DFT results

SevenNet-l3i5 (machine-learned potential) gives Nb8Ru3IrCo12 [R-3m] (remark: doubtful: the cell and its end members may not have kept one structure) an excess enthalpy over a mechanical mixture of R3̄m Nb₂IrCo₃ and R3̄m Nb₂RuCo₃ of -0.216 meV atom⁻¹.